Simulation summary

Crystal & Symmetry & System & Method & Remark & Result \\
\hline
Pb at the Σ7 (321)[-111] symmetric tilt grain boundary in fcc Au & - & one solute atom per 0.95 nm² & RPBE & only its sign in r2SCAN was checked against measurements & Rice-Wang change in the work of separation per solute atom (negative if embrittling) (solute at its most stable site on either fracture surface) -0.72 eV \\
a-InGaZnO (In:Ga:Zn = 5:1:3) & - & O atom (bonded to 2 In and 2 Zn at 1.93 to 2.20 Å), defect-free, quenched sample 2 & r²SCAN & such values missed their lab check; a learned potential made the glass & quadrupole coupling C_Q of ¹⁷O -3.56 MHz; field-gradient asymmetry η 0.89 \\
WSi$_{2}$ & I4/mmm & vacancy-assisted Co migration, on Si's site, paired with a vacancy of Si & PBEsol on r2SCAN geometries & not checked against measurements; may not be converged with the cell's size; the lone guest isn't fully relaxed & solute-vacancy binding energy (positive if they attract) -0.15 eV \\
amorphous In-Zn-O with In:Zn = 1:3 & - & Zn atom (bonded to 4 O; to 5 O without the defect; 2.65 Å from the defect) at an O vacancy holding one H (charge -1; as H on metal; the missing O was bonded to 1 In and 3 Zn; nearest metals Zn at 1.5 Å, Zn at 1.7 Å, Zn at 1.8 Å, Zn at 2.6 Å and Zn at 2.9 Å) & r²SCAN & not checked against measurements; a learned potential made the glass; metals trap two of the electrons, and in HSE06 such forms are almost never as stable as charge +1; without the cell's charged background, about 0.2 eV higher per unit of positive charge; with the core hole its sign may differ & initial-state Zn 1s binding-energy shift (relative to its element's mean in the defect-free film) -0.16 eV; initial-state Zn 1s binding-energy shift (relative to the same atom without the defect) 0.06 eV \\